{"formula": "wurtzite gallium(III) nitride", "case": "point defect Mn_{Ga}, charge -1, spin 5/2, about C3v symmetry, nucleus: N with 3 Ga at 1.90 to 1.91 Å and 1 Mn at 2.08 Å, 2.08 Å from the atom with the most spin", "xc": "PBEsol on HSE06 geometries", "¹⁴N isotropic hyperfine coupling constant [MHz]": 1.22, "axial part b of the ¹⁴N hyperfine interaction (A∥ = a_iso + 2b) [MHz]": 0.37, "¹⁴N nuclear quadrupole coupling constant [MHz]": -1.35, "integrated spin magnetization in the atom's Voronoi volume [electrons]": 0.091}
{"formula": "β-silicon nitride", "case": "O_{i}–O_{i} center, charge -1, spin 1/2, about C1 symmetry, nucleus: N with 1 N at 1.36 Å and 2 Si at 1.73 to 1.75 Å, 1.36 Å from the atom with the most spin", "xc": "HSE06", "¹⁴N isotropic hyperfine coupling constant [MHz]": -3.09, "axial part b of the ¹⁴N hyperfine interaction (A∥ = a_iso + 2b) [MHz]": 4.87, "integrated spin magnetization in the atom's Voronoi volume [electrons]": 0.084, "p-orbital spin population in the atom's PAW sphere [electrons]": 0.045}